Computed values

According to LAK on r2SCAN geometries, a Ga atom (bonded to 5 O; 3.08 Å from the defect) at interstitial H (charge -1; as H on metal; nearest metals Ga at 1.5 Å, Ga at 3.0 Å, Ga at 3.1 Å, Ga at 3.1 Å and Ga at 3.2 Å) in amorphous Ga2O3 (remark: such values missed their lab check; a learned potential made the glass; usually not the lowest form at this charge) has a gallium-71 quadrupolar coupling C_Q of -16.9 MHz.
At the HSE06 on r2SCAN geometries level, a Ga atom (neighbours O at 1.80, 1.86 and 1.87 Å; H at 1.60 Å; nearest metal In at 2.95 Å; 1.6 Å from the defect) at interstitial H (charge -1; as H on metal; nearest metals Ga at 1.6 Å, Zn at 1.8 Å, Zn at 2.9 Å, Zn at 3.2 Å and Zn at 3.3 Å) in amorphous InGaZnO4 (remark: such values missed their lab check; a learned potential made the glass; the structure isn't a minimum in HSE06; usually not the lowest form at this charge) shows a gallium-71 quadrupolar coupling C_Q of 12.4 MHz and a quadrupolar asymmetry of 0.10.
At the LAK on r2SCAN geometries level, a Ga atom (bonded to 4 O; 3.95 Å from the defect) at an O vacancy holding one H (charge +1; as H on metal; the missing O was bonded to 2 Ga and 2 Zn; nearest metals Ga at 1.8 Å, Zn at 2.0 Å, Ga at 2.5 Å, Zn at 2.7 Å and Zn at 2.9 Å) in non-crystalline Ga-Zn oxide of metal composition Ga:Zn = 1:1 (remark: such values missed their lab check; a learned potential made the glass) shows a gallium-71 quadrupolar coupling C_Q of 19.3 MHz.
At the HSE06 on r2SCAN geometries level, a Ga atom (bonded to 4 O at 1.84 to 1.87 Å) in amorphous indium gallium zinc oxide with an atomic ratio of In:Ga:Zn = 5:1:3 (quenched, defect-free, sample ID 4) (remark: such values missed their lab check; a learned potential made the glass) shows a gallium-71 quadrupolar coupling C_Q of -11.1 MHz.
According to LAK on r2SCAN geometries, a Ga atom (bonded to 4 O; to 5 O without the defect; 3.98 Å from the defect) at an O vacancy holding one H (charge +1; as H on metal; the missing O was bonded to 2 In and 2 Ga; nearest metals In at 2.2 Å, Ga at 2.4 Å, Ga at 2.4 Å, In at 2.8 Å and Ga at 3.4 Å) in non-crystalline In-Ga oxide of metal composition In:Ga = 1:1 (remark: such values missed their lab check; a learned potential made the glass) has a gallium-71 quadrupolar coupling C_Q of -23.7 MHz.
According to r²SCAN, a Ga atom (bonded to 4 O; 3.66 Å from the defect) at an O vacancy holding one H (charge +1; as H on metal; the missing O was bonded to 3 Ga; nearest metals Ga at 1.8 Å, Ga at 2.2 Å, Ga at 2.3 Å, Ga at 2.8 Å and Ga at 3.4 Å) in amorphous In-Ga oxide (In:Ga = 1:5) (remark: such values missed their lab check; a learned potential made the glass) has a gallium-71 quadrupolar coupling C_Q of -14.8 MHz and a quadrupolar asymmetry of 0.40.
At the r²SCAN level, a Ga atom (bonded to 5 O at 1.86 to 2.23 Å) in amorphous indium gallium zinc oxide with an atomic ratio of In:Ga:Zn = 1:3:2 (quenched, defect-free, sample ID 5) (remark: such values missed their lab check; a learned potential made the glass) shows a gallium-71 quadrupolar coupling C_Q of -14.3 MHz and a quadrupolar asymmetry of 0.89.
At the r²SCAN level, a Ga atom (neighbours O at 1.80, 1.83 and 1.94 Å; H at 1.58 Å; nearest metal Zn at 2.93 Å; 1.58 Å from the defect) at an O vacancy holding two H (charge +2; as one H on metal and a hydroxyl; the missing O was bonded to 1 In, 1 Ga and 2 Zn; nearest metals Ga at 1.8 Å, Zn at 2.1 Å, In at 2.5 Å, Zn at 2.9 Å and Zn at 3.5 Å) in amorphous indium gallium zinc oxide with an atomic ratio of In:Ga:Zn = 4:2:3 (remark: such values missed their lab check; a learned potential made the glass) shows a gallium-71 quadrupolar coupling C_Q of 24.7 MHz and a quadrupolar asymmetry of 0.33.